short-circuited Al(110)/wurtzite AlN(0001)/Al(110) capacitor, 8 cation layers, fcc aluminum pseudomorphic to the film, single ferroelectric domain, abrupt junctions by PBEsol on r2SCAN+rVV10 geometries (remark: not checked against measurements) → out-of-plane electric field in the film (negative when opposite to the polarization) 0.3 MV/cm
thin-film AlN(0001) capacitor (wurtzite phase, NbO₂-terminated SrNbO₃(001) electrodes, short-circuited), t = 8 cation planes, SrNbO₃ (Pm-3m perovskite) strained to film, abrupt, single-domain by r2SCAN+rVV10 (remark: not checked against measurements; the electrode is strained by up to 5.7%; an electrode reconstructed) → out-of-plane electric field in the film (negative when opposite to the polarization) -2.3 MV/cm
wurtzite-phase AlN (0001) layer between two grounded Hf (0001) contacts, 8 cation planes thick, hcp Hf strained to fit the film, single domain by PBEsol on r2SCAN+rVV10 geometries (remark: not checked against measurements; an interface reacted) → out-of-plane electric field in the film (negative when opposite to the polarization) 2.3 MV/cm
tetragonal (P4mm) PbTiO₃(001) sandwiched between short-circuited Pt(001) electrodes, 17 cation planes thick, ending in PbO, fcc Pt strained to fit the film, abrupt single-domain model, with La in place of all the outermost cations at its top interface, polarized toward the top interface by RPBE on r2SCAN+rVV10 geometries (remark: not checked against measurements; carriers spilled into the film in r2SCAN+rVV10, so barriers and fields reflect a pinned band edge, not the interface) → out-of-plane electric field in the film (negative when opposite to the polarization) -4.2 MV/cm
a shorted capacitor of tetragonal (P4mm) PbZr0.5Ti0.5O3 (001) between Pt(001) electrodes, 17 cation planes thick, ending in PbO, ordered alloy, fcc Pt strained to fit the film, abrupt single-domain model by r2SCAN+rVV10 (remark: not checked against measurements) → out-of-plane electric field in the film (negative when opposite to the polarization) -1.4 MV/cm
a shorted capacitor of wurtzite GaN (0001) between RuAl(110) electrodes, 8 cation planes thick, CsCl-type RuAl strained to fit the film, abrupt single-domain model by PBEsol on r2SCAN+rVV10 geometries (remark: not checked against measurements; the electrode is strained by up to 7.6%) → out-of-plane electric field in the film (negative when opposite to the polarization) 2.0 MV/cm
shorted FeCAP made of (111)-oriented Pca21 Hf₀.₅Zr₀.₅O₂ and Ru(0001) electrodes, single-domain ordered-alloy slab with 6 cation planes, hexagonal close-packed ruthenium strained to match it, abrupt contacts, P = 0 for cubic fluorite, oxygen excess of 1/2 per outermost cation at the top contact, P directed away from it by r2SCAN+rVV10 (remark: not checked against measurements) → out-of-plane electric field in the film (negative when opposite to the polarization) -1.8 MV/cm
thin-film Al₀.₆₇Sc₀.₃₃N(0001) capacitor (wurtzite phase, SrO-terminated SrMoO₃(001) electrodes, short-circuited), 8 cation planes thick, ordered alloy with zigzag chains of the rarer cation, cubic perovskite SrMoO3 strained to fit the film, abrupt single-domain model by r2SCAN+rVV10 (remark: not checked against measurements; an electrode reconstructed; sensitive to spin; carriers spilled into the film in r2SCAN+rVV10, so barriers and fields reflect a pinned band edge, not the interface) → out-of-plane electric field in the film (negative when opposite to the polarization) -16.3 MV/cm
short-circuited Ir(110)/wurtzite AlN(0001)/Ir(110) capacitor, 8 cation layers, fcc iridium pseudomorphic to the film, single ferroelectric domain, abrupt junctions by TASK on r2SCAN+rVV10 geometries (remark: not checked against measurements) → out-of-plane electric field in the film (negative when opposite to the polarization) -3.3 MV/cm
shorted metal-ferroelectric-metal structure of Pca2_1 HfO₂(001) with Ta-terminated TaN(111) as top and bottom electrodes, tFE = 8 cation layers, B1-TaN strained to the FE lattice, abrupt monodomain model, P vs. cubic fluorite by RPBE on r2SCAN+rVV10 geometries (remark: not checked against measurements; an electrode reconstructed) → out-of-plane electric field in the film (negative when opposite to the polarization) 3.6 MV/cm
wurtzite-phase Al₀.₇₅Sc₀.₂₅N (0001) layer between two grounded Zr (0001) contacts, film thickness 8 cation layers, ordered zigzag chains of the minor cation, hcp Zr constrained to the film's in-plane lattice, one domain by PBEsol on r2SCAN+rVV10 geometries (remark: not checked against measurements; an interface reacted) → out-of-plane electric field in the film (negative when opposite to the polarization) 4.7 MV/cm
BaTiO₃(001) thin-film capacitor (polar tetragonal P4mm phase) with Rh-terminated RhAl(001) electrodes at zero bias (short circuit), 16 cation planes thick, ending in TiO2 below and BaO above, CsCl-type RhAl strained to fit the film, abrupt single-domain model, polarized toward the top interface, reached by spontaneous reversal from the opposite polarity by LDA on r2SCAN+rVV10 geometries (remark: not checked against measurements; the electrode is strained by up to 5.7%; a band edge may be pinned at the Fermi level) → out-of-plane electric field in the film (negative when opposite to the polarization) 0.4 MV/cm